amorphous Ta2O5 surface bearing 4.7 OH groups per nm², reaction OH* + AcOH → OAc* + H2O (AcOH = acetic acid), 1.27 nm² of surface per supercell
functional: HSE06-D3(BJ)//r²SCAN+rVV10
remark: not checked against measurements; one patch of a glass that a learned potential made; the slab has a lower form
ΔE, separated reactants → adsorbed products: -1.16 eV
ΔE, separated reactants → separated products: -0.02 eV
E(separated products) − E(separated reactants), with the surface annealed: -0.28 eV
by-product desorption energy: 1.14 eV